First-principles data

When a neutral Zr vacancy in Cd2ZrO4 (Fd-3m) (28-atom cell) is calculated with DFT (PBE), the M_tot per cell is 4.001 Bohr magnetons and the max. atomic spin moment ms is 0.644 Bohr magnetons.
When a (001) slab of D0a TaNi3 (13.5 Å thick layer) is calculated with r2SCAN meta-GGA, the surface energy σ is 2.78 J m-2.
We ran DFT (PBEsol) on neutral antisite Sc on the Y sublattice (Sc_Y) in YScInN3 (P3m1, trigonal) (24 atoms per supercell, pure elements as reference) and found that its E_f is -0.24 eV.
When SrPbZrTiO6 (P4mm, tetragonal) is calculated with r2SCAN meta-GGA, the calculated band-gap energy is 2.21 eV.
We ran PET-MAD-S 1.6 (machine-learned potential) on a neutral Sb vacancy (6-fold site) in a sheet of Sb2Se3 (30-atom cell, Sb-rich) and found that its E_f is 2.08 eV.
Measurements on NbC (Fm-3m) find a mean surface energy of 2.35 J/m². When a (001) slab of rock salt NbC (6.7 Å thick layer) is calculated with r2SCAN meta-GGA (remark: doubtful: it includes the strain energy of another functional's geometry), the surface energy σ is 1.54 J m-2.
When Ta4NbN5 (P-6m2) is calculated with WC, the D(E) averaged from about 0.4 eV below to about 0.4 eV above EF is 0.071 states/eV per atom.
We ran DFT (PBE) on a (10-10) slab of Hf2TiN3 (P-3m1, trigonal) (5.5 Å thick layer) and found that its D(E) averaged from about 0.2 eV below to about 0.2 eV above EF is 0.393 states/eV per atom.
We ran AM05 on KNaTiO3 (C2/c, monoclinic) and found that its formation energy per atom is -2.53 eV per atom.
When a sheet of beta-PbO (1-layer) is calculated with r2SCAN+D3(BJ), the effective mass of electrons is 0.41 m_0.
When Br substituting for S in a sheet of MoS2 (1 in 24) is calculated with DFT (PBEsol) (remark: doubtful), the work function is 4.29 eV.
We ran DFT-LDA on a sheet of Sb2S3 (P-3m1) (1 layer) and found that its effective mass of electrons is 0.15 m_0.
We ran SevenNet-0 (machine-learned potential) on CsBrF (I4/mmm, tetragonal) and found that its formation energy per atom is -1.87 eV per atom.
We ran r2SCAN meta-GGA on neutral antisite Na on the Pb sublattice (Na_Pb) in Li4Na2HgPb (P4/mmm, tetragonal) (32 atoms per supercell, pure elements as reference) and found that its E_f is 1.77 eV.
We ran SCAN on Sr3In6PbAs5 (P-62m, hexagonal) (mid pair) (remark: doubtful: it includes the strain energy of another functional's geometry) and found that its pair interaction energy E_int (negative values indicate attraction) is -0.224 eV.
When a neutral Sn self-interstitial (Sn_i) in ordered ScAuSn0.5Ge0.5 (P-4m2, tetragonal) (24-atom supercell) is calculated with r2SCAN meta-GGA, the greatest distance moved by any host atom is 2.614 Å.
We ran MACE-MPA-0 (machine-learned potential) on Si substituting for Ga in GaAlN2 (Pmc21) (1 in 8) and found that its substitutional energy is -1.16 eV.
We ran HSE06@PBE on a sheet of CdCl2 (P-4m2, tetragonal) (4L) and found that its VBM depth below vacuum is 8.81 eV.
We ran PBEsol+D3(BJ) on a (11-20) slab of Al2NP (P3m1, trigonal) (6.9 Å thick layer) and found that its VBM depth below vacuum is 5.27 eV.
When ordered Sn0.5Ge0.5S0.5Te0.5 (R3m, rhombohedral) is calculated with DFT (PBE), the elastic stiffness constant C13 is 19.78 GPa, the elastic stiffness constant C33 is 33.17 GPa, the elastic stiffness constant C44 is 22.76 GPa and the VRH Poisson's ratio is 0.237.
When a sheet of ordered Sn0.5Ge0.5STe is calculated with PBE+D3(BJ), the D(E) averaged from about 0.4 eV below to about 0.4 eV above EF is 0.310 states/eV per atom.
We ran DFT-LDA on Hf8Zr4AlGa3 (Fmm2) and found that its formation energy per atom is -0.19 eV per atom.
As measured, the (110) surface of GaAs (F-43m) has an ionisation energy of 5.56 eV (single crystal, (110) face, cleaved surface, photoelectric yield). We ran PBE+D3(BJ) on a (110) slab of ZB GaAs (16.0 Å thick layer) and found that its VBM depth below vacuum is 4.87 eV.
We ran DFT (PBE) on ordered CdTe0.5S0.5 (P-4m2, tetragonal) and found that its effective mass of electrons is 0.06 m_0.
We ran DFT (PBEsol) on Na17CdSb6 (P-62m, hexagonal) and found that its lattice constant a is 9.170 Å and its unit-cell edge length c is 9.520 Å.
When a (110) slab of zinc blende Sn0.5Ge0.5 (11.0 Å thick hydrogen-passivated film) is calculated with DFT (PBE), the conduction band minimum below the vacuum level is 4.19 eV.
We ran DFT (PBE) on Sc2AlIn2GaN6 (C2, monoclinic) and found that its directionally averaged hole effective mass (harmonic mean) is 0.499 m_0.
We ran DFT (PBE) on a neutral Ge-on-Mg antisite (site 1 of 2) in Mg4GeSiO8 (P3m1) (28-atom cell, from the pure elements) and found that its E_f is 5.10 eV.
We ran DFT (PBEsol) on Li2CuAgS2 (P-4m2, tetragonal) and found that its calculated band-gap energy is 0.17 eV.
We ran DFT (PBE) on InAlO3 (R32, rhombohedral) and found that its formation energy per atom is -2.17 eV per atom.
We ran PBE+D2 on ordered GaTe0.25Se0.75 (P3m1, trigonal) (remark: doubtful: it includes the strain energy of another functional's geometry) and found that its formation energy per atom is -0.49 eV per atom.
When a Ga substitutional on Al (Ga_Al) in Al2Cu (P-3m1, trigonal) (+2% biaxial strain in the (0001) plane (cubic {111}), 1 in 18 substituted) is calculated with DFT (PBEsol) (remark: doubtful), the D(E) averaged from about 0.4 eV below to about 0.4 eV above EF is 0.299 states/eV per atom.